We ran r²SCAN on Ir substituted at the W position in non-crystalline Ru46W28N26 (averaged over sites) (remark: not checked against measurements; a learned potential made the glass; only 2 sites gave a value; sites were chosen for an easy hop of the host's atom) and found that its binding energy of the solute–V_W pair at neighbouring sites (positive = bound) is -0.04 eV.

When Mo substituted at the W position in non-crystalline W2N (averaged over sites) is calculated with r²SCAN (remark: not checked against measurements; a learned potential made the glass; sites were chosen for an easy hop of the host's atom), the binding energy of the solute–V_W pair at neighbouring sites (positive = bound) is 0.03 eV, the migration barrier into a neighboring W vacancy is 1.46 eV and the Q − Q_self for the vacancy hop, with W as the self-diffusing atom (barrier difference less binding) is -0.25 eV.